Calculated properties

r2SCAN-L predicts that In5N4P [R3m] has a density of electronic states g(E) within roughly 0.2 eV on either side of the Fermi level of 0.068 states/eV per atom.
PBEsol gives Zr2IrNi3Si4 [P-4m2] a density of electronic states g(E) within roughly 0.2 eV on either side of the Fermi level of 0.404 states/eV per atom.
MS-B86bl gives CaCuOSe [P4/nmm] a density of electronic states g(E) within roughly 0.2 eV on either side of the Fermi level of 0.886 states/eV per atom.
vdW-DF3-opt2 gives Ti4CdC2As [P-6m2] (keeping the Hf4CdC2As lattice) a density of electronic states g(E) within roughly 0.2 eV on either side of the Fermi level of 0.825 states/eV per atom.
HSE03 gives Ba2InSbP [P21/m] a density of electronic states g(E) within roughly 0.2 eV on either side of the Fermi level of 0.396 states/eV per atom.
BEEF-vdW predicts that ordered ZrW0.5Mo0.5 [P4mm] has a density of electronic states g(E) within roughly 0.2 eV on either side of the Fermi level of 1.067 states/eV per atom and a mean carrier speed at the Fermi energy of 3.462 10⁵ m/s.
BEEF-vdW gives TiTa2Se4 [C2/m] a density of electronic states g(E) within roughly 0.2 eV on either side of the Fermi level of 0.517 states/eV per atom, a spin polarisation in the vicinity of the Fermi level of 36.53 % and a largest on-site spin moment of 1.003 Bohr magnetons.
r2SCAN gives Mo2IrO6 [P-3m1] (at 2.5 GPa) (remark: not the ground state) a density of electronic states g(E) within roughly 0.2 eV on either side of the Fermi level of 0.160 states/eV per atom, a spin polarisation in the vicinity of the Fermi level of -11.66 % and a largest on-site spin moment of 1.403 Bohr magnetons.